{"formula": "CoRhRu2", "sg": "No. 25", "case": "+3% equibiaxial strain in (001)", "xc": "vdW-DF-C09", "density of states within about 0.4 eV of the Fermi energy [states/eV per atom]": 1.270, "largest atomic spin magnetic moment [μB]": 1.189}
{"formula": "HfTa2NbN4", "sg": "P3m1", "case": "P3m1 order with 20% unlike pairs", "xc": "DFT (LDA)", "density of states within about 0.4 eV of the Fermi energy [states/eV per atom]": 0.228}
{"formula": "TaVSi4", "sg": "P6222", "xc": "DFT (LDA)", "density of states within about 0.4 eV of the Fermi energy [states/eV per atom]": 0.394, "E − E(P2 ordering) [meV per atom]": 7.627}
{"formula": "Re2WO9", "sg": "No. 123", "xc": "DFT-PBEsol", "density of states within about 0.4 eV of the Fermi energy [states/eV per atom]": 0.157}
{"formula": "TaW2Mo2C5", "sg": "P3m1", "case": "P3m1 order with 7% unlike pairs", "xc": "DFT-r2SCAN", "density of states within about 0.4 eV of the Fermi energy [states/eV per atom]": 0.283}
{"formula": "WReSnNbS8", "sg": "No. 25", "xc": "PBE+D3(BJ)", "density of states within about 0.4 eV of the Fermi energy [states/eV per atom]": 0.367}
{"formula": "ZnSn2HgSe4", "sg": "No. 129", "xc": "DFT-r2SCAN", "remark": "doubtful", "density of states within about 0.4 eV of the Fermi energy [states/eV per atom]": 0.274}
{"formula": "alpha-AlTi3C2", "xc": "WC", "density of states within about 0.4 eV of the Fermi energy [states/eV per atom]": 0.319}
{"formula": "Ni3PdGe4", "sg": "No. 11", "xc": "DFT-PBE", "density of states within about 0.4 eV of the Fermi energy [states/eV per atom]": 0.337}
{"formula": "Pb2Ge5Si5", "sg": "No. 156", "xc": "DFT-r2SCAN", "density of states within about 0.4 eV of the Fermi energy [states/eV per atom]": 0.098}
{"formula": "CsCl-type AuMn", "xc": "DFT-PBE", "density of states within about 0.4 eV of the Fermi energy [states/eV per atom]": 0.594, "frequency of the highest optical mode at Γ in the computed cell [1/cm]": 179.8, "largest atomic spin magnetic moment [μB]": 3.881, "experiment": "AuMn (CsCl type, tetragonally distorted at room temperature, P4/mmm): ordered moment 4.6 μB (for Mn, extrapolated to 0 K)"}
{"formula": "Ga2InNi6Mn3", "sg": "No. 164", "xc": "DFT-PBEsol", "density of states within about 0.4 eV of the Fermi energy [states/eV per atom]": 0.689, "spin polarization near the Fermi level [%]": -27.53, "largest atomic spin magnetic moment [μB]": 3.429}